PBEsol predicts that Nb-site Ta (4-fold site) in tetragonal SrNb<sub>5</sub>O<sub>8</sub> (space group P4/m) (1 in 10) has a substitution energy of -0.05 eV. PBEsol+DMFT gives a neutral Fe-on-Hf antisite in cubic HfFeCo<sub>4</sub> (space group F-43m) (24-atom cell) a largest long-lived d-shell local moment in the paramagnetic state of 2.627 μ_B and a maximum instantaneous local moment of a d shell of 2.819 μ_B. HSEsol predicts that a neutral Pd vacancy (5-fold site) in La2Pd3Zn4Al (space group P-4m2) (30-atom cell) has a density of states N(E) averaged over approximately E<sub>F</sub> ± 0.4 eV of 0.450 states/eV per atom. AM05 gives ZrTa4Nb3N8 (space group P3m1) (remark: doubtful) a density of states N(E) averaged over approximately E<sub>F</sub> ± 0.4 eV of 0.254 states/eV per atom. PBEsol+DMFT gives monoclinic SnMoSe<sub>4</sub> (space group Cm) a largest long-lived d-shell local moment in the paramagnetic state of 0.160 μ_B, a maximum instantaneous local moment of a d shell of 1.802 μ_B and a quasiparticle mass enhancement factor m*/m<sub>b</sub> of 1.087. SG4 predicts that the (110) surface plane of monoclinic Mg<sub>3</sub>Y<sub>4</sub>Ru<sub>2</sub> (space group P2/m) (10.2 Å film) has a work function of 3.11 eV. PBEsol gives neutral interstitial K in monoclinic CsKO (space group C2/m) (36-atom cell) (remark: doubtful: the moment doesn't fit the electron count, so bands are partly filled on this k-mesh) a total spin moment per cell of 0.750 μ_B and a largest on-site spin moment of 0.013 μ_B. PBEsol predicts that the (11-20) surface plane of rhombohedral silver aluminium sulfide (space group R-3m) (12.3 Å film) has an ionization energy of 5.84 eV. vdW-DF-C09 gives a 2D slab of monoclinic Sb<sub>4</sub>S<sub>2</sub>SeTe<sub>3</sub> (space group Cm) (2 layers) (remark: doubtful) a CBM depth below vacuum of 5.80 eV. PBEsol gives Mg2IrZn2 (space group C2/c) a Θ<sub>D</sub> (elastic) of 302.7 K. PBEsol predicts that the (100) surface of NpOS (space group P4/nmm) (9.4 Å film) has a γ<sub>surf</sub> of 0.97 J/m2. r²SCAN predicts that a (110) thin film of TaMn (about 13 Å thick, with Co for the outermost Mn) has a theoretical band gap of 0.00 eV.